First-principles data

compound; space group; theory; remark; E_mix (ref. Nb3S2O2 and Ta3S2O2, both Pm) [meV/atom]
Ta5NbS4O4; Pm; DFT-PBE; doubtful: the cell and its end members may not have kept one structure; -3.912